Computed values

At the hybrid DFT (HSE06) level, the nitrogen–vacancy complex (NC–VC) in 4H-silicon carbide (most favourable atomic arrangement for each defect charge) (remark: not checked against measurements) shows a relaxation volume (charge +1, Fermi level at the valence band top) of -5.0 Å³, a relaxation volume (charge +1, Fermi level at the conduction band bottom) of -4.6 Å³, a slope of the formation energy with tensile biaxial strain in the (001) plane (charge +1, Fermi level at the valence band top) of 121 meV/%, a slope of the formation energy with tensile strain under uniaxial stress along [100] (charge +1, Fermi level at the valence band top, minimum over orientations) of -12 meV/% and a slope of the formation energy with tensile strain under uniaxial stress along [100] (charge +1, Fermi level at the valence band top, maximum over orientations) of 146 meV/%.
At the hybrid DFT (HSE06) level, the tungsten–vacancy complex (WHf–VHf) in o-hafnia [Pca2₁] (at the lowest point of the migration energy curve) (remark: a rival form or path lies close; not checked against measurements) shows a relaxation volume (charge -2, Fermi level at the valence band top) of 7.0 Å³ and a relaxation volume (charge -2, Fermi level at the conduction band bottom) of 4.2 Å³.